Simulation summary

Os2Al2Si (space group I4/mmm)
functional: PBEsol
resistivity at 300 K: 40.3 μΩ cm

CsSn2 (space group P-3m1)
functional: PBEsol
resistivity at 300 K: 96.9 μΩ cm

CuS (space group P-3m1)
functional: PBEsol
resistivity at 300 K: 29.7 μΩ cm

ZrZnInAl (space group Pmmm)
functional: r2SCAN
resistivity at 300 K: 7.7 μΩ cm

ordered Hf0.5Ti0.5Si2 (space group Amm2)
functional: PBEsol
resistivity at 300 K: 20.1 μΩ cm

YMgHg2 (space group Fm-3m)
functional: PBEsol
resistivity at 300 K: 10.5 μΩ cm

Rh2Pd2Be3Al (space group P4/mmm)
functional: r2SCAN
resistivity at 300 K: 4.7 μΩ cm

Hf2C (space group P-3m1)
functional: PBEsol
resistivity at 300 K: 23.3 μΩ cm

CaPtGe (space group I4_1md)
functional: PBEsol
resistivity at 300 K: 83.9 μΩ cm

LaNi2B2C (space group I4/mmm)
functional: r2SCAN
resistivity at 300 K: 16.9 μΩ cm

HoScB4 (space group Immm)
functional: r2SCAN
resistivity at 300 K: 12.5 μΩ cm

LuYS2 (space group R-3m)
functional: r2SCAN
resistivity at 300 K: 27.4 μΩ cm